First-principles data

We ran rev-vdW-DF2 on triclinic Te₈I [P1] (mid pair) and found that its shortest distance between the two I atoms is 3.740 Å.